First-principles data

[MACE-MPA-0 (machine-learned potential)] Al3SbO7 (space group R3m), on the lattice of Al3PO7: modulus of rigidity (Hill average) = 59.52 GPa, VRH Young's modulus = 159.8 GPa, c11 = 294.8 GPa, c12 = 181.8 GPa, c13 = 144.2 GPa, c33 = 150.9 GPa
[PET-OMat-S (machine-learned potential)] CdLa5S8 (space group I-4): modulus of rigidity (Hill average) = 25.01 GPa, VRH Young's modulus = 66.00 GPa, c11 = 104.7 GPa, c12 = 29.87 GPa, c13 = 40.83 GPa, c33 = 118.8 GPa
[SevenNet-0 (machine-learned potential)] BaPdBiO6 (space group P312): modulus of rigidity (Hill average) = 28.85 GPa, VRH Young's modulus = 77.02 GPa, c11 = 138.2 GPa, c12 = 79.10 GPa, c13 = 49.84 GPa, c33 = 92.48 GPa
[PET-OMAD-S (machine-learned potential)] orthorhombic Ag₇Ga (space group No. 69): modulus of rigidity (Hill average) = 31.31 GPa, VRH Young's modulus = 85.77 GPa, Hill-averaged Poisson ratio = 0.370, polycrystalline longitudinal elastic wave velocity v_l = 3.818 km s⁻¹, polycrystalline shear wave velocity = 1.736 km s⁻¹, Debye temperature (elastic) = 229.0 K
[PET-OMAD-S (machine-learned potential)] orthorhombic Pb₃Se₂Te₂Zn (space group No. 25): modulus of rigidity (Hill average) = 17.01 GPa, VRH Young's modulus = 43.75 GPa, Hill-averaged Poisson ratio = 0.286, polycrystalline longitudinal elastic wave velocity v_l = 2.721 km s⁻¹, polycrystalline shear wave velocity = 1.489 km s⁻¹, Debye temperature (elastic) = 159.5 K
[DFT (PBEsol)] trigonal Bi₂CaO₆ (space group No. 162): modulus of rigidity (Hill average) = 40.39 GPa, VRH Young's modulus = 104.9 GPa, c11 = 188.0 GPa, c12 = 98.44 GPa, c13 = 52.63 GPa, c33 = 85.75 GPa
[PET-OMat-S (machine-learned potential)] CuNi3S4 (space group P-43m): modulus of rigidity (Hill average) = 19.48 GPa, VRH Young's modulus = 50.39 GPa, c11 = 76.99 GPa, c12 = 22.51 GPa, c44 = 15.52 GPa, Hill-averaged Poisson ratio = 0.293
[MACE-MPA-0 (machine-learned potential)] triclinic Al₅Ni₄ (space group No. 2): modulus of rigidity (Hill average) = 51.57 GPa, VRH Young's modulus = 137.8 GPa, Hill-averaged Poisson ratio = 0.336, polycrystalline longitudinal elastic wave velocity v_l = 6.202 km s⁻¹, polycrystalline shear wave velocity = 3.081 km s⁻¹, Debye temperature (elastic) = 442.9 K
[MACE-MPA-0 (machine-learned potential)] cubic Mn₂Sc (space group No. 227), at the lattice parameters of ScOs₂: modulus of rigidity (Hill average) = 38.33 GPa, VRH Young's modulus = 84.59 GPa, c11 = 88.81 GPa, c12 = 8.90 GPa, c44 = 37.29 GPa, Hill-averaged Poisson ratio = 0.103
[MACE-MPA-0 (machine-learned potential)] NiHf (space group Pm-3m), on the lattice of NiTi: modulus of rigidity (Hill average) = 51.73 GPa, VRH Young's modulus = 145.7 GPa, c11 = 298.0 GPa, c12 = 245.8 GPa, c44 = 81.56 GPa, Hill-averaged Poisson ratio = 0.408
[PBEsol+D3(BJ)] tetragonal As₂BGa (space group No. 115): modulus of rigidity (Hill average) = 66.78 GPa, VRH Young's modulus = 164.6 GPa, c11 = 199.8 GPa, c12 = 31.88 GPa, c13 = 67.66 GPa
[PET-MAD-S 1.6 (machine-learned potential)] rhombohedral NSiTi₂ (space group No. 166): modulus of rigidity (Hill average) = 98.80 GPa, VRH Young's modulus = 245.8 GPa, c11 = 257.5 GPa, c12 = 71.63 GPa, c13 = 120.8 GPa, c33 = 325.8 GPa